{"compound": "β-Ga2O3", "system": "Zn–H defect pair (Zn(Ga)–H(i)), charge +1, spin 1/2, on the Ga site with 4 O at a mean 1.84 Å, about C1 symmetry", "method": "HSE06", "net spin on all the Ga atoms [electrons]": -0.02, "net spin on all the H atoms [electrons]": 0.00, "net spin on all the O atoms [electrons]": 1.02, "net spin on all the Zn atoms [electrons]": 0.00}
{"compound": "wurtzite GaN", "system": "Ge–N defect pair (Ge(Ga)–N(i)), charge +1, spin 1/2, about C1 symmetry", "method": "DD-PBE0 on HSE06 geometries", "net spin on all the Ga atoms [electrons]": 0.05, "net spin on all the Ge atoms [electrons]": 0.02, "net spin on all the N atoms [electrons]": 0.93}
{"compound": "magnesium oxide MgO", "space_group": "Fm-3m", "system": "Ga–vacancy defect pair (Ga(Mg)–Va(O)), charge 0, spin 1/2, about C4v symmetry", "method": "HSE06", "net spin on all the Ga atoms [electrons]": 0.24, "net spin on all the Mg atoms [electrons]": 0.42, "net spin on all the O atoms [electrons]": 0.34}
{"compound": "zinc-blende GaP", "system": "Si–Te defect pair (Si(Ga)–Te(P)), charge +1, spin 1/2, about C3v symmetry", "method": "PBEsol on HSE06 geometries", "remark": "this charge is never the stable one", "net spin on all the Ga atoms [electrons]": 0.33, "net spin on all the P atoms [electrons]": 0.31, "net spin on all the Si atoms [electrons]": 0.34, "net spin on all the Te atoms [electrons]": 0.03}
{"compound": "monoclinic ZrO2", "system": "Ga–Nb defect pair (Ga(Zr)–Nb(Zr)), charge +1, spin 1/2, about C1 symmetry", "method": "DD-PBE0 on HSE06 geometries", "remark": "a lower, rearranged state exists", "net spin on all the Ga atoms [electrons]": -0.01, "net spin on all the Nb atoms [electrons]": 0.00, "net spin on all the O atoms [electrons]": 1.03, "net spin on all the Zr atoms [electrons]": -0.03}
{"compound": "indium gallium zinc oxide InGaZnO4", "space_group": "P2/m", "system": "Re substitutional on Ga (Re(Ga)), Ga and Zn ordered in rows, charge +1, spin 3/2, about C1 symmetry", "method": "PBEsol on HSE06 geometries", "net spin on all the Ga atoms [electrons]": 0.07, "net spin on all the In atoms [electrons]": 0.04, "net spin on all the O atoms [electrons]": 0.87, "net spin on all the Re atoms [electrons]": 1.95, "net spin on all the Zn atoms [electrons]": 0.07}